Simulation summary

## CsEu(NH2)3 [C2/c]
r²SCAN results
formation energy: -0.56 eV/atom

## Li3Y3USe8 [R-3m]
HSE06 results
calculated least direct gap: 2.28 eV

## MgTeO3 [Pnma]
r²SCAN results
elastic constant (C11): 70.9 GPa
elastic constant (C12): 23.4 GPa
elastic constant (C13): 34.6 GPa
elastic constant (C22): 149 GPa
elastic constant (C23): 51.3 GPa
elastic constant (C33): 112 GPa

## Ba1 P3 Pd5 [Cmcm, #63]
r²SCAN results
plasma frequency: 2.54 eV
rms Fermi velocity: 3.42 ×10⁵ m/s
resistivity times mean free path: 29.2 ×10⁻¹⁶ Ω m²
lowest plasma frequency: 1.69 eV
highest plasma frequency: 3.24 eV
resistivity times mean free path along best axis: 19.1 ×10⁻¹⁶ Ω m²

## Ir2 Rh1 V1 [Ama2, #40]
r²SCAN results
remark: metallic, and in good metals electrons carry most of the heat
bulk over shear modulus: 1.81
longitudinal sound speed: 5.88 km/s
transverse sound speed: 3.32 km/s
mean sound speed: 3.69 km/s
Debye temperature: 460 K
minimum lattice thermal conductivity: 1.2 W/(m K)

## Al2 Ba2 Ge2 Sr1 [Immm, #71]
r²SCAN results
unscreened plasma energy of free electrons: 2.10 eV
least unscreened plasma energy over polarisations: 0.65 eV
lowest plasmon: 10.64 eV
sunlight absorbed by an opaque piece: 58 %
daylight through a 10 nm film: 30 %
width of hyperbolic range: 0.25 eV

## Ag1 Ca2 Sb1 Se4 [P2/m, #10]
r²SCAN + SOC results
r2SCAN gap with the coupling: 0.85 eV

## Co1 Hf1 In1 [Cmcm, #63]
r²SCAN results
states at the Fermi level: 0.38 per eV per atom

## Ir1 Mg1 Sn3 [C2/m, #12]
r²SCAN results
plasma frequency: 3.24 eV
rms Fermi velocity: 5.41 ×10⁵ m/s
resistivity times mean free path: 27.3 ×10⁻¹⁶ Ω m²
lowest plasma frequency: 2.91 eV
highest plasma frequency: 3.56 eV
resistivity times mean free path along best axis: 21.7 ×10⁻¹⁶ Ω m²

## C<sub>16</sub>H<sub>17</sub>N [P2<sub>1</sub>, #4]
r²SCAN+rVV10 results
mean Bader basin volume (C): 10.8 Å³
mean Bader basin volume (H): 6.7 Å³
mean Bader basin volume (N): 11.9 Å³

## H1 K5 O5 Si1 [C2/m, #12]
r²SCAN results
electron effective mass: 0.53 m_e

## C<sub>26</sub>H<sub>28</sub>N<sub>6</sub>O<sub>4</sub>S<sub>2</sub> [P-1, #2]
r²SCAN+rVV10 results
electrons per atom (filled shells, N 2p): 3.6
band centre from the valence band top (filled shells, N 2p): -4.05 eV
electrons per atom (filled shells, S 3p): 2.6
band centre from the valence band top (filled shells, S 3p): -4.41 eV